First-principles data

* GaAs, H on the As site, -2 charge state, H relaxes to an interstitial-like position next to the vacated site: r2SCAN shortest H–Ga distance among the neighbors of H and of its initial site 1.62 angstrom, distance r(H–Ga) to the 2nd nearest of the Ga atoms adjacent to H or to its site before relaxation 1.83 angstrom, interatomic distance between H and the 3rd through 4th nearest of the gallium atoms neighboring it or its unrelaxed position 3.13 angstrom, distance r(H–As) to the 2 nearest As atoms adjacent to H or to its site before relaxation 3.16 angstrom
* GaSb, H on the Sb site, -2 charge state, H relaxes to an interstitial-like position next to the vacated site: PBEsol (remark: from a small supercell, whose images affect the defect strongly) shortest H–Ga distance among the neighbors of H and of its initial site 1.70 angstrom, distance r(H–Ga) to the 2nd nearest of the Ga atoms adjacent to H or to its site before relaxation 1.75 angstrom, distance r(H–Sb) to the 2 nearest Sb atoms adjacent to H or to its site before relaxation 3.37 angstrom, interatomic distance between H and the 3rd through 4th nearest of the gallium atoms neighboring it or its unrelaxed position 3.44 angstrom
* GaN, H on the N site, charge-neutral defect, H relaxed from the lattice site to an interstitial-like position next to a vacancy: PBEsol (remark: from a small supercell, whose images affect the defect strongly) distance r(H–Ga) to the 2 nearest Ga atoms adjacent to H or to its site before relaxation 1.67 angstrom, spring constant for stretching between hydrogen and each of the 2 closest gallium atoms adjacent to it or to its initial position 4.0 eV/Å², distance r(H–N) to the 3 nearest N atoms adjacent to H or to its site before relaxation 2.55 angstrom, spring constant for stretching between hydrogen and each of the 3 closest nitrogen atoms adjacent to it or to its initial position 2.2 eV/Å², d(H–N) for the 4th closest N atom among the neighbours of H and of its initial site 2.56 angstrom, radial force constant for the 4th shortest H–N contact (counting N atoms neighbouring H or its unrelaxed site) 2.2 eV/Å²